Computed values

At the HSE06+SOC level, electron transport in tetragonal Pt3Sb in I4/mmm shows a highest power factor over relaxation time (300 K) of 0.22 ×10¹⁰ W/(m K² s), a highest power factor over relaxation time (600 K) of 0.38 ×10¹⁰ W/(m K² s) and a highest power factor over relaxation time (900 K) of 0.45 ×10¹⁰ W/(m K² s).

At the r2SCAN+SOC level, electron transport in triclinic AsBaBiO5 in P-1 shows a highest power factor over relaxation time (300 K) of 9.2 ×10¹⁰ W/(m K² s), a highest power factor over relaxation time (600 K) of 17 ×10¹⁰ W/(m K² s) and a highest power factor over relaxation time (900 K) of 20 ×10¹⁰ W/(m K² s).